With r2SCAN meta-GGA, we obtain for CaCeRhAs2 (P6_3mc) a bulk elastic modulus of 79 GPa.
With r2SCAN meta-GGA, we obtain for ThUC2 (I4_1/amd) a bulk elastic modulus of 141 GPa.
Calculations on RbNa3Pt2C4 (Pm) with r2SCAN+rVV10 yield a bulk elastic modulus of 49 GPa.
With r2SCAN meta-GGA, we obtain for ScAuSb (P63/mmc) a bulk elastic modulus of 87 GPa.
Calculations on U2Be (P6/mmm) with r2SCAN meta-GGA yield a bulk elastic modulus of 177 GPa.
Calculations on KRu2Ge2 (I4/mmm) with r2SCAN meta-GGA yield a bulk elastic modulus of 29 GPa.
With r2SCAN meta-GGA, we obtain for LaTi(BO3)2 (P-1) a bulk elastic modulus of 148 GPa.
With r2SCAN meta-GGA, we obtain for Sc2MgGaSi (Pmc2_1) a bulk elastic modulus of 83 GPa.
With r2SCAN+rVV10, we obtain for NaTiF5 (P-1) a bulk elastic modulus of 22 GPa.
Calculations on Li2EuO2 (P-3m1) with r2SCAN meta-GGA yield a bulk elastic modulus of 87 GPa.
With r2SCAN meta-GGA, we obtain for Eu2Co3RuP4 (C222) a bulk elastic modulus of 93 GPa.
With r2SCAN meta-GGA, we obtain for LiGd2ZnAl2 (C2/m) a bulk elastic modulus of 61 GPa.
With r2SCAN+rVV10, we obtain for In2SiF6 (Fm-3m) a bulk elastic modulus of 27 GPa.
With DFT (PBE), we obtain for NaGdO2 (R-3m) a bulk elastic modulus of 77 GPa.
Calculations on K2PdTeO5 (Imma) with r2SCAN meta-GGA yield a bulk elastic modulus of 94 GPa.
With DFT (PBE), we obtain for ZrTi2Nb (Pmmn) a bulk elastic modulus of 111 GPa.
Calculations on LiNiSbO4 (Imma) with r2SCAN+U yield a bulk elastic modulus of 114 GPa.
With r2SCAN meta-GGA, we obtain for La3Ni2Si2B12 (I4/mmm) a bulk elastic modulus of 164 GPa.
With r2SCAN meta-GGA, we obtain for ZrReB (P-62m) a bulk elastic modulus of 240 GPa.
Calculations on lithium hexafluorozirconate (P-31m) with DFT (PBE) yield a bulk elastic modulus of 55 GPa.
Calculations on PtAu7In2 (Pm) with r2SCAN meta-GGA yield a bulk elastic modulus of 144 GPa.
With DFT (PBE), we obtain for ErCo2B2 (P-1) a bulk elastic modulus of 171 GPa.
With r2SCAN+rVV10, we obtain for RbBaBiSnTe4Se (Cmc2_1) a bulk elastic modulus of 25 GPa.
Calculations on BaTiN2 (P4/nmm) with r2SCAN+rVV10 yield a bulk elastic modulus of 117 GPa.